Computed values

At the DFT-r2SCAN level, Y₃Au₂ [R3̄, no. 148] shows a net magnetization of 0.00 Bohr magnetons per atom.
At the DFT-r2SCAN level, CaFeSn [P4/nmm] shows a net magnetization of 0.00 Bohr magnetons per atom.
At the HSEsol level, Na2HgGeTe4 [I-42m] shows a net magnetization of 0.00 Bohr magnetons per atom.
According to r²SCAN+U+rVV10, Sr₂NiO₂Br₂ [I4/mmm, no. 139] has a net magnetization of 0.00 Bohr magnetons per atom.
At the DFT-r2SCAN level, BaCuTeF [P4/nmm, no. 129] shows a net magnetization of 0.00 Bohr magnetons per atom.
At the DFT-r2SCAN level, YAB (YAl₃(BO₃)₄) shows a net magnetization of 0.00 Bohr magnetons per atom.
According to r²SCAN+rVV10, delafossite CuCrO₂ has a net magnetization of 0.00 Bohr magnetons per atom.
According to DFT-r2SCAN, EuMo₆S₈ [R3̄, no. 148] has a net magnetization of 0.40 Bohr magnetons per atom.
At the r²SCAN+U+rVV10 level, FePO4·H2O [C2/c] shows a net magnetization of 0.00 Bohr magnetons per atom.
According to DFT-PBE, VFeB [P6̄2m, no. 189] has a net magnetization of 0.06 Bohr magnetons per atom.
At the DFT-r2SCAN level, Tl₂Pb(SeO₄)₂ [R3̄m, no. 166] shows a net magnetization of 0.00 Bohr magnetons per atom.
According to DFT-HSE06, LiAg(OH)₂ [C2, no. 5] has a net magnetization of 0.00 Bohr magnetons per atom.